Computed values

compound; symmetry; functional; a-axis lattice constant [Å]; lattice parameter c [Å]; volumetric mass density [g/cc]; mean nearest-neighbor separation [Å]; mean interatomic distance between nitrogen and its 6 nearest neighbouring atoms [Å]; measured
ZrN; P63/mmc; DFT-PBEsol; 3.165; 5.441; 7.404; 2.278; 2.278; ZrN (cubic, Fm-3m): density 7.32 g/cm³ (293 K)